{"compound": "wurtzite ZnO co-doped with Na (16.7% of cation sites) and Y (16.7% of cation sites)", "system": "stress-free, one quasi-random Zn32Na8Y8O48 cell", "method": "r2SCAN+rVV10", "mean Born effective charge of O (perpendicular to c) [e]": -2.10, "mean Born effective charge of O (along c) [e]": -2.16}